Computed values

According to rev-vdW-DF2, beta-cristobalite SiO<sub>2</sub> (space group Fd-3m, #227) (remark: doubtful) has a hole mass (harmonic mean over directions) of 1.536 m_e.